Computed values

With r²SCAN, we obtain for TiWRuAl2 (I4mm) (+1% strain applied along the [100] axis) (remark: doubtful) an E_strain of 0.240 meV per atom.
With GGA-PBEsol, we obtain for ordered GaP0.6As0.4 (R3m) a density ρ of 4.657 g cm⁻³, a nearest-neighbor distance averaged over all atoms of 2.376 Å, a unit-cell parameter a of 3.907 Å, a unit-cell edge length c of 47.87 Å and a ⟨d⟩ from the Ga site to its 4 NNs of 2.393 Å.
With HSE, we obtain for an ultrathin sheet of PbSnO2 (+1% in-plane uniaxial strain perpendicular to the shortest lattice vector) a theoretical lowest direct bandgap of 3.384 eV.
With HSE, we obtain for CaPbSn2O6 (Pmm2) a theoretical lowest direct bandgap of 3.977 eV.